First-principles data

AlCoNiTi in P4/nmm, #129 by HSE06 hybrid DFT (remark: doubtful: it includes the strain energy of another functional's geometry) → total-energy difference E − E(ordered F-43m) 340.6 meV atom⁻¹